Computed values

crystal & space group & method & result \\
\hline
B4 Ta3 W3 & Amm2 & r²SCAN & ratio of absorption cross-section to particle volume for a small sphere suspended in water at wavelengths of 400 to 700 nm 11 μm²/μm³; ratio of absorption cross-section to particle volume for a small sphere suspended in water at wavelengths of 700 to 1350 nm 4.5 μm²/μm³ \\
Y4Sb2AsS & P2/m & r²SCAN+rVV10 & As 4s-band center vs. E_F (occupied states) -11.30 eV; 4p-projected electron count per As site in the occupied bands 4.0; As 4p-band center vs. E_F (occupied states) -3.19 eV; 3p-projected electron count per S site in the occupied bands 4.7; S 3p-band center vs. E_F (occupied states) -5.07 eV \\
WCo & R-3m & r²SCAN & resistivity × MFP, worst axis 32.5 ×10⁻¹⁶ Ω m²; transport spin polarization 1 % \\
ScIrPdAl & F-43m & r²SCAN & interband imaginary permittivity ε″ at 3 eV 10; interband imaginary permittivity ε″ at 5 eV 12 \\
Ga1 K1 O4 Si1 & P31c & r²SCAN & average QTAIM atomic volume of K 19.7 Å³; average QTAIM atomic volume of Ga 8.7 Å³; average QTAIM atomic volume of Si 2.8 Å³; average QTAIM atomic volume of O 17.4 Å³ \\
Mo1 Se4 Ti4 & I4/m & r²SCAN & average QTAIM atomic volume of Ti 10.7 Å³; average QTAIM atomic volume of Mo 17.6 Å³; average QTAIM atomic volume of Se 25.4 Å³ \\
Au1 Ru2 Ta1 & P4/mmm & r²SCAN & Ru quadrupolar coupling magnitude 45.0 MHz; maximum ruthenium nuclear quadrupole resonance (NQR) frequency 13.3 MHz \\
Ga2 Ir1 Mg1 & Cmcm & r²SCAN & Fermi-level DOS including spin-orbit effects 0.29 per eV per atom \\
Sc2N & P63mc & r²SCAN & formation energy -1.42 eV per atom \\
VMnPd6 & P4/mmm & r²SCAN + spin-orbit coupling & magnetic anisotropy energy density 0.12 MJ/m³; MCA energy 0.044 meV per magnetic atom \\
Al2 Mn1 Mo1 & P4mm & r²SCAN & electric field gradient V_zz at Mo 3.75 ×10²¹ V/m²; (V_xx − V_yy)/V_zz at the Mo site 0.00; Mo quadrupolar coupling magnitude 1.99 MHz; maximum molybdenum nuclear quadrupole resonance (NQR) frequency 0.598 MHz; electric field gradient V_zz at Mn -2.60 ×10²¹ V/m²; (V_xx − V_yy)/V_zz at the Mn site 0.00 \\
Cu1 Ir4 Sc5 & P4/mmm & r²SCAN & reflectance trough wavelength 400 nm; reflectivity at the bottom of the spectral dip 30 % \\
Al1 Mg1 Sr1 & Imma & r²SCAN & Drude plasma energy ħΩ_p 4.65 eV; square root of the mean-square Fermi velocity 6.14 ×10⁵ m/s; product of resistivity and mean free path 14.8 ×10⁻¹⁶ Ω m²; minimum plasma energy ħω_p 3.96 eV; largest intraband plasma frequency 5.54 eV; best-axis ρλ 11.3 ×10⁻¹⁶ Ω m² \\
B32 LiCd & - & r²SCAN & interband imaginary permittivity ε″ at 0.5 eV 47; interband imaginary permittivity ε″ at 0.75 eV 33; interband imaginary permittivity ε″ at 1 eV 14; interband imaginary permittivity ε″ at 1.25 eV 6.3; interband imaginary permittivity ε″ at 1.5 eV 3.6; interband imaginary permittivity ε″ at 2 eV 1.6 \\
As2 Co6 Mg1 P2 & Amm2 & r²SCAN & magnetisation μ_0M 0.22 T; spin polarization at the Fermi level 14 % \\
Ca2Ag3AlSn4 & P-4m2 & r²SCAN & spectral reflectance R(λ) at 450 nm 58 %; spectral reflectance R(λ) at 550 nm 51 %; spectral reflectance R(λ) at 633 nm 47 %; spectral reflectance R(λ) at 650 nm 48 % \\